Task: estimate the r²SCAN+U result for K1 O4 V2 in P21/m, No. 11.
Answer: volume 14 Å³/atom

Q: What does DFT (PBE) give for Zr4Ta3C5H4 in P-3m1, No. 164?
A: The volume is 11 Å³/atom.